Calculations on cation-codoped polar orthorhombic ZrO2 containing Ga (3.12% of cation sites) and Nb (3.12% of cation sites) (stress-free, Zr30GaNbO64 SQS supercell, one configuration) with LDA (remark: not checked against measurements) yield a mean optical permittivity of 5.54. With RPBE, we obtain for a single Mn adatom on θ-TaN(0001), with a full layer of NH in the places of the next N (remark: the same calculation in r2SCAN+rVV10 missed its lab check on barriers; an idealized termination) a hopping diffusion barrier in the easiest direction of 0.698 eV. Calculations on CH3C(CH)OH on the (111) surface of rhodium with rev-vdW-DF2 (remark: this method missed its lab check) yield a formation energy (against CH4(g), H2O(g) and H2(g)) of 2.34 eV. Calculations on a surface Si atom (bonded to 4 Ni and Si, and to Si of the adsorbate; 0.1 Å above the adsorbate-free surface's top heavy atom) beside intact adsorbed SiH3Cl on clean NiSi(010) slab (Miller indices referred to the Pnma cell with b shortest) (areal coverage of 0.89 per square nanometer) with RPBE ΔSCF on r²SCAN+rVV10 geometries (remark: its lab check passed, but had no case like this; the thin slab distorts; the surface is metastable, as it has a lower form; partly dissociated, with a bond stretched by over 18%; at best metastable, as a reacted form is lower) yield a core-level Si 2p3/2 binding energy (from the Fermi level, calibrated to one measured line) of 99.22 eV and a core-level Si 2p3/2 binding-energy shift (relative to the substrate's own line) of -0.45 eV. With HISS, we obtain for a molecule of O2 occupying an interstice of a low-density amorphous InGaZnO4 network (mass density 5.24 g/cm³) (site bordering a void, geometry at charge 0: spin-triplet O2, both O atoms without metal bonds) (remark: a learned potential made the glass; not checked against measurements, and a related check on crystals missed; one site in one model; includes a lasting rearrangement of the glass) a transition level below conduction band (0/-2) of 0.67 eV, a transition level below conduction band (0/-1) of 0.89 eV and a transition level below conduction band (-1/-2) of 0.46 eV. Calculations on delta-NbH2 with rev-vdW-DF2 (remark: not checked against measurements) yield a formation energy of -0.3 eV/atom. Calculations on the ligand transfer F* + GaCl3 → Cl* + GaFCl2, which hands Cl to a top Ga atom (originally bonded to 3 F and 2 O) on fluorinated beta-Ga2O3(010), 11.6 F/nm² (surface unit cell of 1.37 nm²) with transition-state theory on RPBE//r²SCAN+rVV10 (remark: r2SCAN+rVV10 missed its lab check on barriers; a higher saddle may lie on the way; a lower path may exist; the products lie above the transition state; the surface is metastable, as it has a lower form) yield a log10 of the rate constant of crossing the barrier in s⁻¹ (from the adsorbed state, 150 °C) of 3.4, a log10 of the rate constant of crossing the barrier in s⁻¹ (from the adsorbed state, 250 °C) of 5.3 and a log10 of the rate constant of crossing the barrier in s⁻¹ (from the adsorbed state, 350 °C) of 6.5. Calculations on monoclinic (P21/c) ZrO2 with Si on 12.5% of the cation sites, with the dopants filling adjacent cation planes in turn, normal to the polar phase's a axis (stress-free, Zr28Si4O64 cell) with PBEsol (remark: not checked against measurements) yield a shortest edge of the pseudocubic cell of 5.100 Å, a middle edge of the pseudocubic cell of 5.136 Å and a longest edge of the pseudocubic cell of 5.300 Å. With PBE0-D3(BJ)//ωB97X-D3(BJ), we obtain for the formation of the Si(NCO)3⁺/NCO⁻ ion pair in electron collisions with free Si(NCO)4 molecules (remark: not checked against measurements) a thermochemical threshold energy at 0 K of 9.12 eV. With ωB97M-V/SMD//B3LYP-D4, we obtain for Si–C bond cleavage in the SiC or SiCO cluster model Si(CH2SiH3)2F-CH2SiH3 by F⁻ in aqueous solution (extra explicit waters: 3, etchant: 1 M, mechanism: associative) (remark: this method missed its lab check) an electronic energy of the reactant complex relative to the separated reactants of -27.0 kJ/mol, an electronic energy of the first transition state relative to the separated reactants (Si-F forms) of -30.1 kJ/mol, an electronic energy of the intermediate relative to the separated reactants (adduct) of -40.2 kJ/mol, an electronic energy of the second transition state relative to the separated reactants (Si-C breaks and 2 H transfers) of 94.8 kJ/mol and an electronic energy of the product complex relative to the separated reactants of -127.2 kJ/mol. With rev-vdW-DF2//r²SCAN+rVV10, we obtain for the reaction C3H7Cl2Si* + H2O → C3H8Cl2OSi + H* at a full inhibitor layer of trichloro(propyl)silane (bound by Si(nPr)Cl3 + H* → SiC3H7Cl2* + HCl; 2.5 per nm²) on a-HfO2 (6.7 OH/nm²) (1.19 nm² surface unit cell) (remark: r2SCAN+rVV10 missed its lab check on layers' densities and losses; one patch of a glass that a learned potential made; other bonds change too) a reaction energy (from the separated reactants to the adsorbed products) of 0.49 eV, a reaction energy (from the separated reactants to the separated products) of 0.85 eV and a desorption energy of the gaseous product of 0.36 eV. With r²SCAN+rVV10//rev-vdW-DF2, we obtain for H/CoSi2(111) (adatom, Si-terminated surface, preadsorbed I at 7.2 nm⁻²) (1.12 nm² surface supercell) (remark: the same calculation in rev-vdW-DF2 missed its lab check on clean surfaces) a formation energy (against H2(g)) of -0.17 eV and a change in adsorption energy from the clean surface (positive if weaker) of 0.33 eV. With r²SCAN+rVV10, we obtain for the etch step (*O)3SiF + CF4(g) → (*O)2SiF2 + *OCF3 (CF4 breaking the Si-O back bond) on a-SiO2 (4.1 OH/nm²) (attack on the 1.63 Å bond of the Si with pre-reaction bonds to F (1.56 Å) and O (1.61, 1.62, 1.63 Å), in a cell of 1.45 nm²) (remark: one patch of a glass that a learned potential made; one site of one small amorphous model; the surface is metastable, as it has a lower form) a length of the new Si-F bond in the product of 1.58 Å and a length of the new O-C bond in the product of 1.34 Å. Calculations on near-interfacial H_i defect in an a-HfO2/a-In3GaZn2O8 stack (amorphous HfO2 layer, 1.7 Å away from interface 1, bonded to 1 oxygen when the charge is +1, and to 1 indium and 1 zinc when it is -1) with HSE06 (remark: one site in one model; one charge is only metastable; its depth differs with its charge; this method missed its lab check) yield a transition level above valence band of amorphous In3GaZn2O8 (+1/-1) of 3.03 eV, a transition level below conduction band of amorphous In3GaZn2O8 (+1/-1) of -0.76 eV, a transition level above valence band of amorphous HfO2 (+1/-1) of 3.46 eV and a transition level below conduction band of amorphous HfO2 (+1/-1) of 2.10 eV. Calculations on the reaction 1/2 [Cu(iPr-amd)]2(g) + 3 Al(CH3)3(g) → CuAl2(s) + Al(iPr-amd)(CH3)2(g) + 7/4 C2H4(g) + 7/2 CH4(g) (iPr-amd: N,N'-diisopropylacetamidinate) with r²SCAN+rVV10//rev-vdW-DF2 (remark: this method missed its lab check, putting depositions too far uphill) yield an electronic reaction energy of -3.21 eV, a reaction free energy with each gas at 1 bar (200 °C) of -4.21 eV, a reaction free energy with each gas at 1 bar (300 °C) of -4.43 eV and a reaction free energy with each gas at 1 bar (400 °C) of -4.63 eV. Calculations on the gas-phase reaction cyclo[C(CH3)CH2CH2CH2CH2CH] → cyclo[C(CH3)CCHCH2CH2CH2] + H2 with CCSD(T)//PBE0-D3(BJ) (remark: not checked against measurements) yield a reaction enthalpy at 298 K of 284.1 kJ/mol. Calculations on monoclinic (P21/c) ZrO2 with Gd on 6.25% of the cation sites, Ce on 3.12% of the cation sites and compensating vacancies on 1.56% of the O sites (stress-free, one quasi-random Zr29Gd2CeO63 cell) with r²SCAN+rVV10 yield an effective coordination number of O of 3.4 and a mean bond length of O of 2.151 Å. With r²SCAN+rVV10, we obtain for the etch step *Ti + *NH2 + HF(g) → *Ti-F + NH3(g) (HF turning NH2 into NH3; once the site has reacted with 2 HF) on bare TiN(100) (1.16 nm² cell) (remark: not checked against measurements) an adsorption energy before reaction (negative if bound) of -0.72 eV, a reaction energy (from the separated reactants to the separated products) of -0.64 eV and a reaction energy (from the separated reactants to the separated products, at the best site found) of -0.75 eV. With r2SCAN, we obtain for the asymmetric 27.8° grain boundary (2 -8 7)/(-10 4 1) (Σ13) in L12 Ni3Si (remark: not checked against measurements; may depend on the cell's size) a grain boundary energy of 1.38 J/m². With r²SCAN+rVV10 on r²SCAN geometries, we obtain for a single Na impurity in carbon-doped silicon oxide (SiCOH) with 25% CH2 bridging (+1 charge state, Fermi level at the middle of the gap, averaged over supercells using the most stable site in each) (remark: not checked against measurements; the glass is a bond-switching model) a solution energy (against bulk Na) of -1.31 eV and a solution energy (against a free Na atom) of -2.44 eV. With r²SCAN with HSE06 band edges, we obtain for antimony at the scandium position in ordered Sc0.125Al0.875N (space group Cm) (ordered alloy) (remark: a charge may not be stable) a lowest stable charge of -2 e. With rev-vdW-DF2, we obtain for Cl substituting for one Ru atom in the outermost plane of stepped Ru(10-15) (Cl does not stay on-site when relaxed) a height of Cl above the clean surface's top atoms of 1.45 Å, a displacement of Cl from the lattice site of 2.20 Å, a distance from Cl to the nearest Ru of 2.37 Å, a Bader charge of Cl of -0.46 e and a largest displacement of a host atom of 0.10 Å. With r²SCAN+rVV10, we obtain for Zn single atom + V_Se(top) in free-standing GaSe monolayer (most stable binding configuration) (remark: a lower state that displaces an atom of the sheet isn't counted) a height above the sheet's mid-plane of -1.36 Å, a Bader charge of Zn of 0.65 e, a Hirshfeld moment of Zn of 0.00 μB, a net spin moment of 0 μB, a shortest Zn-Se distance of 2.41 Å and a shortest Zn-Ga distance of 2.54 Å. Calculations on the gas-phase dissociation NsBu2⁻ → CH3CH2CH(CH3)NC(CH3)CH2CH3 + H⁻ (parent molecule: di-sec-butylaminyl radical) with ωB97M-V//ωB97X-D3(BJ) (remark: not checked against measurements) yield a dissociation energy at 0 K of 1.27 eV. With B2GP-PLYP-D3(BJ)//ωB97X-D3(BJ), we obtain for the gas-phase dissociative ionization e⁻ + MoMe(CO) → MoMe⁺ + CO + 2 e⁻ (remark: not checked against measurements) a thermochemical threshold energy at 0 K of 8.23 eV. Calculations on gaseous InEt (name: ethylindium) with ωB97M-V//ωB97X-D3(BJ) (remark: more diffuse functions might bind the anion more) yield a In 5p share of the extra electron's orbital in the relaxed anion of 97 % and a root-mean-square radius of the extra electron's orbital in the relaxed anion of 3.1 Å. Calculations on Cl at the Σ9 (114)[1-10] symmetric tilt grain boundary in fcc Cu (one solute atom per 1.08 nm²) with PBEsol (remark: only its sign in r2SCAN was checked against measurements) yield a Rice-Wang change in the work of separation per solute atom (negative if embrittling) (solute at its most stable site on either fracture surface) of -3.32 eV. With HSE06 on r²SCAN+rVV10 geometries, we obtain for columnar-ordered In-substituted wurtzite AlN (In on 8.33% of cation sites, filled columns parallel to the c axis) (mechanically free, Al44In4N48 cell, lowest of the unconstrained pathways found for reversing the polarization of 48 formula units) (remark: not checked against measurements) a switching barrier of 89.3 meV per formula unit. Calculations on the Langmuir–Hinshelwood step Al(CH3CH(CH2)CH3)2* + RuCl4* → Al(CH3CH(CH2)CH3)2Cl* + RuCl3* on the Al-terminated RuAl(100) slab with harmonic transition-state theory on RPBE//rev-vdW-DF2 (remark: a bond is so stretched that an adsorbate may be little more than its pieces; the barrier may be too low, as DFT didn't follow the whole path) yield a log10 of the backward rate constant in s⁻¹ (300 °C, per site at unit coverages) of 0.1. With transition-state theory on rev-vdW-DF2//r²SCAN+rVV10, we obtain for the reaction Mo(CO)6 → Mo(CO)5* + CO* at a full inhibitor layer of thiophene (bound by thiophene → C4H4S*; 2.7 per nm²) on bare W(110) (1.48 nm² cell, gas at 10 Pa) (remark: not checked against measurements; from a constrained structure, not a true saddle; other bonds change too; the top may be a constrained point on the way into the layer; with estimated vibrations) a log10 of the net rate per site in s⁻¹, ignoring competing reactions (150 °C) of -6.7, a log10 of the net rate per site in s⁻¹, ignoring competing reactions (250 °C) of -5.9 and a log10 of the net rate per site in s⁻¹, ignoring competing reactions (350 °C) of -5.3. Calculations on dissociation of H from adsorbed AlH2(N(CH3)3), leaving AlH(N(CH3)3)* with H* also adsorbed, on the Al-terminated (110) facet of Al3Ta with optB88-vdW//rev-vdW-DF2 (remark: the same calculation in rev-vdW-DF2 missed its lab check; the saddle is mainly another motion than the bond's breaking; the top lies below the separated reactants or products) yield an activation barrier from the adsorbed reactant of 0.47 eV. Calculations on oxygen at the coincidence-lattice interface between the (111) face of Cu and the (0001) face of Ti (most favourable solute site, one atom per 0.66 nm² of interface, 4:3 surface-cell matching, twisted by 30°, Ti lattice strained -0.6% and -0.6%) with r2SCAN (remark: an idealized interface, with no sites tried inside the Ti) yield a shortest O-Ti distance from the solute of 1.88 Å and a Voronoi volume of the O solute of 10.4 Å³.